DFT results

Lu$_2$CN$_2$O$_2$ (space group P-3m1) / r2SCAN meta-GGA / directional harmonic mean hole mass ⟨1/m$_h$*⟩⁻¹: 2.092 mₑ / Voigt–Reuss–Hill shear modulus: 22.41 GPa / Young's modulus (Voigt–Reuss–Hill average): 63.80 GPa / elastic stiffness coefficient c$_{11}$: 196.4 GPa / elastic stiffness coefficient c$_{12}$: 101.9 GPa
Cu$_2$ZnZrSSe$_3$ (space group P1) / mBJ / directional harmonic mean hole mass ⟨1/m$_h$*⟩⁻¹: 0.838 mₑ